Computed values

a-InGaZnO₄ model prepared by cooling at 3 K/ps, O atom (bonded to 2 In and 2 Zn; 3.99 Å from the defect) at an O vacancy holding one H (charge -1; as H on metal; the missing O was bonded to 2 Ga and 2 Zn; nearest metals Ga at 1.6 Å, Zn at 1.7 Å, Zn at 2.0 Å, Ga at 2.5 Å and Zn at 3.4 Å)
functional: HSE06 on r2SCAN geometries
remark: such values missed their lab check; a learned potential made the glass; it may ionize in a larger cell; metals trap two of the electrons, and in HSE06 such forms are almost never as stable as charge +1
¹⁷O quadrupole coupling constant (C_Q): -1.79 MHz

zinc-blende ZnSe in F-43m, vacancy of Se next to a vacancy of Se, in its lowest form at each charge
functional: DD-r2SCAN
remark: not checked against measurements
lowest principal elastic dipole moment at charge +2 and EF = Ev (positive sign: defect expands the lattice): -2.1 eV
P2 (principal elastic dipole components ordered P1 ≤ P2 ≤ P3, positive = expansive), q = +2, EF = E_VBM: 4.9 eV
largest principal elastic dipole component, q = +2, Fermi level referenced to and set at the VBM (positive sign for lattice dilation): 5.9 eV

reaction Si₃H₈* → SiH₃SiH₂SiH₂* + H* on Ni-terminated δ-Ni₂Si(100) (axes b < a < c) precovered with 2.9 PF₃ per nm², supercell area of 1.05 nm²
functional: RPBE//rev-vdW-DF2
remark: the layer rearranges into a higher form than its reference, and a lower one may exist; an adsorbate has partly split
ETS − E(separately adsorbed products): 0.32 eV

Sb_6 cluster on the bare buckled-dimer Ge(100) surface in its p(2×2) cell, unreacted with the surface
functional: r2SCAN+rVV10
remark: this method missed its lab check; may include a change of the surface itself
energy of the heaped or upright form relative to the flat-lying form: 0.31 eV

amorphous In-Ga-Zn oxide (In:Ga:Zn = 3:2:1), O atom (bonded to 2 In and 1 Ga; 3.20 Å from the defect) at an O vacancy holding one H (charge -1; as H on metal; the missing O was bonded to 2 In and 1 Ga; nearest metals In at 1.9 Å, In at 2.1 Å, Ga at 2.4 Å, Ga at 3.3 Å and Ga at 3.4 Å)
functional: LAK on r2SCAN geometries
remark: such values missed their lab check; a learned potential made the glass; it may ionize in a larger cell; metals trap two of the electrons, and in HSE06 such forms are almost never as stable as charge +1
¹⁷O quadrupole coupling constant (C_Q): 4.86 MHz

C in Fd-3m, #227, Mg_C–V_C pair, charge -3, spin 1/2, about Ci symmetry, nucleus: C with 3 C at 1.49 to 1.51 Å and 1 Mg at 2.07 Å, with the most spin, mean of 2 alike
functional: DD-PBE0 on HSE06 geometries
isotropic ¹³C hyperfine coupling constant: 80.1 MHz
¹³C anisotropic hyperfine parameter b (A∥ = a + 2b): 23.6 MHz
spin-up minus spin-down electron count in the atom's Voronoi cell: 0.205 electrons

H interstitial in amorphous In-Ga-Zn-O (In:Ga:Zn = 5:1:3), realization no. 5 of the 168-atom cell
functional: r2SCAN + transition-state theory
remark: a learned potential made the glass; the activation energy is too high, to judge by measurements
log10 of the defect diffusion coefficient in cm²/s for charge state +1 at 100 °C: -21.7
log10 of the defect diffusion coefficient in cm²/s for charge state +1 at 200 °C: -17.1
log10 of the defect diffusion coefficient in cm²/s for charge state +1 at 300 °C: -14.1

clean Si(001)-2×1, strained by +3.0% in its plane, neutral C atom on Si's site, cell area 2.51 nm²
functional: rev-vdW-DF2//r2SCAN+rVV10
remark: r2SCAN+rVV10 missed its lab check; a bare dimer is flat rather than buckled in some state; on this stretched face a flat dimer may be lower
segregation energy from the ninth atomic layer to the top atomic layer (negative if favourable): -1.03 eV
E_seg (9th → 2nd atomic layer), negative when favorable: -0.53 eV
segregation energy from the ninth atomic layer to the third atomic layer (between the dimer rows), negative if favorable: 0.35 eV
segregation energy L9 → L3 (under a dimer row), negative if segregation is favoured: -0.60 eV
E_seg(9→4, between dimer rows), negative if favourable: 0.32 eV
E_seg (9th → 4th atomic layer, beneath a dimer row), negative when favorable: -0.87 eV

ZB InP, P_In–P_In pair, in the q = 0 charge state
functional: r2SCAN
remark: such values missed their lab check, which had only other elements; one k-point can split like atoms by about 0.3 eV
indium 3d initial-state core-level shift (CLS) in binding energy with respect to the pristine crystal, for the one atom with the lower value among 2 inequivalent types 3.4 Å from the center of the defect: 0.14 eV
initial-state In 3d core-level shift (CLS, binding-energy scale) from pristine bulk for one atom in the shell 3.4 Å from the defect center, higher in value of the shell's 2 site classes: 0.46 eV
P 2p XPS binding energy shift from the pristine host (initial-state approximation, one atom 3.6 Å away from the defect center): 0.75 eV
P 2p XPS binding energy shift from the pristine host (initial-state approximation, one atom 3.7 Å away from the defect center): 0.38 eV
P 2p XPS binding energy shift from the pristine host (initial-state approximation, one atom 4.0 Å away from the defect center): 0.61 eV
In 3d XPS binding energy shift from the pristine host (initial-state approximation, one atom 4.1 Å away from the defect center): -0.08 eV

TiN(111), with a full layer of NH in the places of the next N, Hf atom (bonded to 4 O, and to 3 N of the surface) of intact adsorbed Hf(OMe)4, coverage 1.08 per nm²
functional: r2SCAN+rVV10
remark: an idealized termination
shortest Hf-O bond distance: 2.01 Å
longest Hf–O bond length: 2.07 Å
shortest Hf(adsorbate)–N(surface) bond length: 2.38 Å
longest Hf–N bond length to the surface: 2.53 Å
vertical position with respect to the top non-H surface atom prior to adsorption: 1.8 Å

HfZrO₄ in Pc, #7, Al_Hf–Sc_Hf pair, polar orthorhombic phase, Hf and Zr in alternate (001) planes, charge -1, spin 1/2, about C1 symmetry, nucleus: O with 1 Al at 1.99 Å, 1 Hf at 2.05 Å and 1 Zr at 2.19 Å, 2.33 Å from the atom with the most spin
functional: DD-PBE0 on HSE06 geometries
remark: this charge is never the stable one
¹⁷O hyperfine coupling (Axx + Ayy + Azz)/3: -41.5 MHz
¹⁷O anisotropic hfi parameter (A∥ − a)/2: -32.9 MHz
¹⁷O NQCC: -2.27 MHz
spin-up minus spin-down electron count in the atom's Voronoi cell: 0.197 electrons

bare (10-10)-oriented AlN surface, ordered monolayer of the carboxylic acid C13H23F3O2 (R-COOH → RCOO* + H*, R = 12,12,12-trifluorododecyl, H* on a surface anion), coverage 2.59 molecules nm⁻², 2 per surface cell
functional: rev-vdW-DF2
total number of gauche linkages in the tails: 0 per cell
average number of molecule–surface bonds: 2 per molecule
average length of the bonds between the molecule's oxygen and surface aluminum: 1.87 Å

Mo(C6H6)2 adsorbed on Mo(321) precovered with 10.8 O per nm², 1.67 nm² cell
functional: rev-vdW-DF2
remark: includes a transfer of charge that depends on the cell, and is probably overstated; an adsorbed state may be short-lived; it may split as it lands
longest Mo–C bond in the adsorbed species: 2.28 Å
r(C–C) within the adsorbate: 1.42 Å

bare, unpassivated (-111) surface of the monoclinic polymorph of ZrO₂, Cl atom (bonded to Mo, and to Zr of the surface; Cl-Mo 2.59 Å, Cl-surface Zr 2.68 Å) of intact adsorbed MoOCl4, adsorbed at an areal density of 0.75/nm²
functional: r2SCAN ΔSCF on r2SCAN+rVV10 geometries
remark: its lab check passed, but had no case like this; partly dissociated, with a bond stretched by over 18%
Cl 2p3/2 binding energy (referenced to the vacuum level of the adsorbate-free surface, calibrated to one measured line): 203.57 eV

Si(111):H (1 H per top Si), etch step (*Si)GeH(OH)2 + H(g) → *Si• + GeH2(OH)2(g) (H• breaking the last Ge-Si back bond, from the Ge side), cell area 1.15 nm²
functional: HSE06-D3(BJ)//r2SCAN+rVV10
remark: not checked against measurements
overall reaction energy (isolated reactants to isolated products): -0.60 eV
E(adsorbed products) − E(separated reactants): -0.91 eV
desorption energy of the gas-phase product: 0.31 eV

gas-phase reaction ZnCpMe → ZnCp + Me
functional: a collision-limit estimate on PBE0-D3(BJ)
remark: not checked against measurements
upper-limit estimate of log10(k∞ / s⁻¹) at T = 200 °C: -14.6
upper-limit estimate of log10(k∞ / s⁻¹) at T = 300 °C: -8.9
upper-limit estimate of log10(k∞ / s⁻¹) at T = 400 °C: -4.9

polar orthorhombic (Pca21) HfO2 with Pr on 18.8% of the cation sites and compensating vacancies on 4.69% of the O sites, stress-free, one quasi-random Hf26Pr6O61 cell
functional: HSE06
remark: not checked against measurements; the polar phase is strongly distorted; 4f levels left out
computed energy gap (counting any defect levels): 5.2 eV

H₂O* dissociating to OH* + H* on Ru(0001) at 1.9 chd/nm², 1.59 nm² cell, chd: 1,3-cyclohexadiene
functional: r2SCAN+rVV10//rev-vdW-DF2
remark: the same calculation in rev-vdW-DF2 missed its lab check on clean surfaces' barriers; any barrier to entering the layer is left out
Ea,app (from the gas-phase reactant): -0.01 eV

anatase TiO₂:Sb (I41/amd) with Sb_Ti on 1.56% of Ti sites, 4.6×10²⁰ cm⁻³, neutral dopants in a periodic supercell, undoped r2SCAN lattice parameters, without SOC
functional: r2SCAN
remark: the same calculation in HSE06 missed its lab check
rigid-band optical mass m*_opt along c of the undoped crystal at matched electron density: 5.09 mₑ
free-carrier optical mass for light polarized perpendicular to c (rigid-band host, equal electron concentration): 0.541 mₑ

MFM capacitor of tetragonal (P4mm) PbZr₀.₅Ti₀.₅O₃ (001) with its Ni-terminated NiAl(001) top and bottom electrodes shorted, 16 cation planes thick, ending in (Zr,Ti)O2 below and PbO above, ordered alloy, CsCl-type NiAl strained to fit the film, abrupt single-domain model, at the top electrode
functional: RPBE on r2SCAN+rVV10 geometries
remark: the same calculation in r2SCAN+rVV10 missed its lab check; carriers spilled into the film in r2SCAN+rVV10, so barriers and fields reflect a pinned band edge, not the interface; includes any change in the interface's bonding
change in electron Schottky barrier height on polarization reversal (P away from minus toward the electrode): 0.90 eV

As on Si's site near the interface of SiO2 on Si0.75Ge0.25(001) strained to Si, 1.2 Å deep in the a-SiO₂ layer measured from interface 1, bonded to 4 O
functional: r2SCAN
remark: one site in one model; includes a wider rearrangement of the stack; the defect moves or rebonds away from this site; the same calculation in HSE06 missed its lab check
defect effective U parameter centered on charge state 0: 0.12 eV

monoclinic HfO₂, Ti_Hf–Y_Hf pair, charge -1, atom: Y with 7 O at 2.16 to 2.35 Å, part of the defect
functional: HSE06 ΔSCF on r2SCAN geometries
remark: such values missed their lab check, which had only other elements
Y 3d core-level shift with respect to Y_Hf in the -1 charge state: 0.20 eV

adsorbate-free Rh (111) facet, W atom (in F5W; bonded to 5 F, and to Rh of the surface) of the adsorbed product of the step WF6 → WF5* + F*, adsorbed at an areal density of 1.01/nm²
functional: r2SCAN+rVV10
remark: the product may have lower forms
shortest W-F bond distance: 1.84 Å
longest W–F bond length: 1.96 Å
length of the W-Rh bond to the substrate: 2.32 Å
vertical position with respect to the top non-H surface atom prior to adsorption: 2.5 Å

the gas-phase abstraction Cu(iPr-amd) + NH2 → Cu(CH3CH(CH3)NC(CH3)NC(CH3)CH3) + NH3, iPr-amd: N,N'-diisopropylacetamidinate
functional: PW6B95-D3(BJ)//ωB97X-D3(BJ)
remark: the same calculation in ωB97M-V missed its lab check on transition metals' reaction enthalpies
heat of reaction ΔH at 298 K: -118.5 kJ/mol